Computed values

At the PBEsol level, Sn$_2$In$_2$Ag (space group I4mm) (-0.75% equibiaxial strain in (001)) shows a unit-cell parameter a of 3.226 Å, a cell length c of 22.86 Å, a mass density of 8.029 g/cm³, a mean nearest-neighbour distance of 3.091 Å, a shortest Sn–X distance (X in the first shell) of 3.021 Å and a largest Sn–ligand distance in the first coordination shell of 3.411 Å.
According to PBE, Cu$_3$Co$_3$Fe$_2$ (space group P4mm) (+2.4% equibiaxial strain in (001)) has a unit-cell parameter a of 3.712 Å, a cell length c of 6.787 Å, a mass density of 8.509 g/cm³, a mean nearest-neighbour distance of 2.467 Å, a shortest Cu–X distance (X in the first shell) of 2.516 Å and a largest Cu–ligand distance in the first coordination shell of 2.628 Å.